Simulation summary

formula  space group  method  remark  result
Fm-3m Ag(111) on Fd-3m LaRh2(111)  -  r²SCAN+rVV10  -  work of separation 2.06 J/m²; shortest distance across 2.65 Å; contact potential 1.33 eV
Fm-3m Ar(100) on P4/nmm SmSF(001)  -  r²SCAN+rVV10 with HSE06 band edges  4f levels left out  valence offset (film less substrate) -4.11 eV; conduction offset (film less substrate) 4.26 eV
Si(110) (Fd-3m) covered by ScAuSn(110) (F-43m)  -  r²SCAN+rVV10  -  work of separation 2.26 J/m²; shortest distance across 2.47 Å; interface dipole -0.850 eV
Fe(110)/Na2O(111) stack  -  r²SCAN+rVV10  -  spacing 2.86 Å
VSi2 on Ga2AsSb(001)  -  r²SCAN  -  interface energy 1.84 J/m²
BiCuOTe  P4/nmm  r²SCAN  -  net moment 0.0 μB per atom
Fm-3m RbH(100) on Fd-3m MgAl2O4(100)  -  r²SCAN+rVV10 with HSE06 band edges  -  valence offset (film less substrate) 3.17 eV; conduction offset (film less substrate) -0.195 eV
R-3m SrNiF6(10-10) on P-421m BaSe3(100)  -  r²SCAN+rVV10  -  work of separation 0.906 J/m²; shortest distance across 2.57 Å; interface dipole 2.12 eV